Computed values

* amorphous InGaZnO4, O atom (bonded to 1 Ga and 3 Zn; 2.81 Å from the defect) at an O vacancy (charge +2; the missing O was bonded to 2 Ga and 1 Zn; nearest metals Ga at 2.1 Å, Zn at 2.2 Å, Ga at 2.6 Å, Zn at 3.0 Å and In at 3.2 Å): r2SCAN meta-GGA (remark: not checked against measurements; a learned potential made the glass; without the cell's charged background, about 0.2 eV higher per unit of positive charge; with the core hole its sign may differ) ΔE<sub>B</sub>(O 1s, initial state) with respect to the pristine-film O average 0.48 eV, initial-state ΔBE(O 1s) vs. the same atom without the defect 0.23 eV